At the r2SCAN meta-GGA level, ordered InSn0.5Si0.5P2 (Fmm2, #42) (at 600 K) (remark: metallic, and in good metals electrons carry most of the heat; the lattice part leaves out scattering by electrons, so may be too high) shows a lattice thermal conductivity along the a axis of 4.1 W/(m·K), a b-axis lattice thermal conductivity of 3.9 W/(m·K) and a κL,c of 3.1 W/(m·K). According to r2SCAN+U, BiCoTeO6 (P-31c, #163) (remark: without LO-TO splitting) has a highest-frequency Γ mode without LO–TO splitting of 713 1/cm. According to r2SCAN meta-GGA, Zn2PN3 (Cmc21, #36) has an effective longitudinal optical phonon frequency of 83 meV. At the r2SCAN with spin–orbit coupling level, Pt5InP (P4/mmm, #123) (remark: The undoped crystal's own electrons and holes change the coefficient by 10 μV/K or more up to 10²⁰ per cm³ at 300 K, up to 10²¹ at 600 K and up to 10²¹ at 900 K, and the second set's often at heavier doping and lower temperature too. Those values, of which some even have their sign reversed, hang on the overlap, and on giving electrons and holes the same relaxation time. r2SCAN can close a real gap. HSE06 gives these bands no gap) shows an undoped conductivity σ along lattice vector a divided by scattering time τ at 300 K of 180 ×10¹⁸ per Ω m s, an undoped conductivity σ along lattice vector a divided by scattering time τ at 600 K of 180 ×10¹⁸ per Ω m s, an undoped conductivity σ along lattice vector a divided by scattering time τ at 900 K of 190 ×10¹⁸ per Ω m s, a c-axis electrical conductivity per relaxation time σ/τ of the undoped material at 300 K of 270 ×10¹⁸ per Ω m s, a c-axis electrical conductivity per relaxation time σ/τ of the undoped material at 600 K of 270 ×10¹⁸ per Ω m s and a c-axis electrical conductivity per relaxation time σ/τ of the undoped material at 900 K of 270 ×10¹⁸ per Ω m s. According to r2SCAN+U, BaNiP2O7 (P-1, #2) (at 300 K) has a phonon thermal conductivity (κph) of 2.4 W/(m·K), a lattice thermal conductivity κl in the absence of isotopic disorder of 2.4 W/(m·K), a κph with boundary scattering for 100 nm grains of 1.8 W/(m·K), a thermal diffusivity of the lattice of 1.1 mm²/s, a CV per unit volume of 2.14 MJ/(m³ K) and a heat-capacity-weighted anharmonic linewidth (% of frequency) of 2.0. According to r2SCAN+U and HSE06, inverse trirutile Cr2MoO6 has an ion-clamped dielectric constant of 6.50, an ionic permittivity of 15.0, an index of refraction (n) of 2.55, a birefringence magnitude of 0.156, a normal-incidence reflectivity from ε∞ of 0.191 and an electronic polarizability volume of 14.4 Å³ per formula unit. At the r2SCAN+U level, CrMoF6 (R-3, #148) (at 600 K) shows a heat-carrier mean free path (median) of 16 nm, a median heat-carrier speed of 3.5 km/s and a median relaxation time of heat-carrying phonons of 4.1 ps. According to r2SCAN meta-GGA, In4P6N12S (Cm, #8) (remark: signs depend on the cell's orientation) has a piezoelectric matrix element e11 (stress-charge form) of -1.64 C m⁻², a piezoelectric matrix element e12 (stress-charge form) of -0.71 C m⁻², a piezoelectric matrix element e13 (stress-charge form) of -0.25 C m⁻², a piezoelectric matrix element e15 (stress-charge form) of -0.15 C m⁻², a piezoelectric matrix element e24 (stress-charge form) of -0.26 C m⁻² and a piezoelectric matrix element e26 (stress-charge form) of -0.40 C m⁻². At the r2SCAN+rVV10 and r2SCAN level, BaAg2SnSe3S (P1, #1) (remark: signs depend on the cell's orientation) shows a piezoelectric modulus d11 of 7.3 pC/N, a piezoelectric modulus d12 of -2.8 pC/N, a piezoelectric modulus d13 of -3.0 pC/N, a piezoelectric modulus d14 of 1.0 pC/N, a piezoelectric modulus d15 of -3.5 pC/N and a piezoelectric modulus d16 of 4.9 pC/N. According to r2SCAN with spin–orbit coupling, n-type conduction in Ba3Y2O6 (I4/mmm, #139) has a maximum power factor per unit relaxation time (PF/τ) at 300 K of 5.6 ×10¹⁰ W/(m K² s), a maximum power factor per unit relaxation time (PF/τ) at 600 K of 11 ×10¹⁰ W/(m K² s) and a maximum power factor per unit relaxation time (PF/τ) at 900 K of 17 ×10¹⁰ W/(m K² s). At the r2SCAN+rVV10 level, ordered Hf0.25Zr0.75S2 (R-3m, #166) (at 300 K) shows a heat-carrier mean free path (median) of 120 nm, a median heat-carrier speed of 3.2 km/s and a median relaxation time of heat-carrying phonons of 39 ps. At the r2SCAN meta-GGA level, NiInCr4S8 (F-43m, #216) shows a total magnetic moment per atom of 0.00 μB/atom. According to r2SCAN+rVV10 and r2SCAN, Ba2MgSnS5 (Cmc21, #36) has an elastic constant C11 of 93.3 GPa, an elastic constant C12 of 29.6 GPa, an elastic constant C13 of 29.8 GPa, an elastic constant C22 of 47.3 GPa, an elastic constant C23 of 32.0 GPa and an elastic constant C33 of 69.8 GPa. According to r2SCAN meta-GGA, La3YV4O16 (C222) has a maximum e33 over all directions of 0.01 C m⁻², a maximum longitudinal piezoelectric strain coefficient of 0.3 pC/N, a largest shear component of the piezoelectric strain tensor of 1.1 pC/N, a hydrostatic charge coefficient dh (absolute value) of 0.0 pC/N, a longitudinal g_max of 2.6 mV m/N and a highest thickness coupling coefficient k_t² of 0.0 %. At the r2SCAN with spin–orbit coupling level, n-type conduction in Ba3Hf2TiO9 (P-3m1, #164) shows a Seebeck coefficient (1e+18 cm⁻³ doping, 300 K) of -609 uV/K, a Seebeck coefficient (1e+19 cm⁻³ doping, 300 K) of -412 uV/K, a Seebeck coefficient (1e+20 cm⁻³ doping, 300 K) of -229 uV/K and a Seebeck coefficient (1e+21 cm⁻³ doping, 300 K) of -96 uV/K. At the HSE06 with spin–orbit coupling level, hole carriers in MgCd2Se2S (Cmc21, #36) shows a Seebeck coefficient (1e+18 cm⁻³ doping, 300 K) of 545 uV/K, a Seebeck coefficient (1e+19 cm⁻³ doping, 300 K) of 350 uV/K, a Seebeck coefficient (1e+20 cm⁻³ doping, 300 K) of 175 uV/K and a Seebeck coefficient (1e+21 cm⁻³ doping, 300 K) of 53 uV/K.